Calculated properties

| crystal | symmetry | system | functional | relative coherence contribution to the lattice thermal conductivity at room temperature (BTE, machine-learned potential) [%] | four-phonon scattering fraction for heat-carrying phonons at room temperature (BTE, MLIP) [%] | thermal-conductivity-weighted median phonon mean free path at room temperature from the BTE with a machine-learning interatomic potential [nm] | 300 K lattice thermal conductivity (LTC) along a from the Peierls–Boltzmann equation using a machine-learned potential [W/m-K] | lattice thermal conductivity along the b axis at room temperature from the Boltzmann transport equation with a machine-learning potential [W/m-K] | c-axis κ_lat at room temperature from Boltzmann transport with a machine-learned force field [W/m-K] |
|---|---|---|---|---|---|---|---|---|---|
| Ga3AlN4 | Pmn21 | temperature: 300 | Boltzmann equation in PET-MAD, on a structure that the potential relaxed and DFT didn't | 0.15 | 2.9 | 569.9 | 117.81 | 122.90 | 126.99 |
| MgNiO2 | P4/mmm | temperature: 300, grain: 20 | Boltzmann equation in PET-OMat, on a structure that the potential relaxed and DFT didn't | 1.08 | 8.6 | 190.9 | 32.72 | 32.72 | 29.97 |
| Ag2ZnSiTe4 | I-4 | temperature: 300 | Boltzmann equation in PET-OMat, on a structure that the potential relaxed and DFT didn't | 8.39 | 21.4 | 69.5 | 1.04 | 1.04 | 1.03 |
| SrHg2Sb2 | I4_1/amd | temperature: 300 | Boltzmann equation in PET-MAD, on a structure that the potential relaxed and DFT didn't | 10.17 | 25.7 | 5.3 | 1.22 | 1.22 | 0.37 |